First-principles data

HfVF6 in No. 225, using the HfNbF6 cell parameters by LDA+U → magnetic moment per atom 0.4 μB/atom
cubic CsCdCl3 in Pm-3m by GGA-PBEsol → compression modulus 36 GPa